1. NiCu3Al (I4mm, #107), under an applied pressure of 5 GPa: HSE density of states within about 0.2 eV of the Fermi level 0.304 states/eV per atom
2. SnGeSeTe (R3m, #160), +1% [0001] uniaxial strain: DFT-LDA energy relative to the unstrained cell 0.332 meV/atom, uniaxial stress, positive in tension 0.392 GPa
3. Y5Ti3N8 (R-3m, #166), +1.6% [1-100] uniaxial strain: HISS volume 12.3 Å³/atom
4. Cr5Ir (P4/mmm, #123), -2% biaxial strain parallel to (100): PET-OMat-S (machine-learned potential) volume 11.8 Å³/atom
5. C6H16I2N2Pd (C2/c, #15), under an applied pressure of 3 GPa: HSE electron effective mass 1.02 m_e
6. Cu2ZnSnSe2Te2 (P1, #1), P1 configuration, 67% heteroatomic pairs: GGA-PBEsol energy relative to the C2 order -3.069 meV/atom
7. Nb5W2 (I4/mmm, #139): PET-OMat-S (machine-learned potential) lowest optical phonon at the zone centre (negative if imaginary) 49.97 cm⁻¹
8. Ca3Au2Zn2Sb4 (P-3m1, #164), -2.4% biaxial strain parallel to (0001): HSE calculated band gap 0.00 eV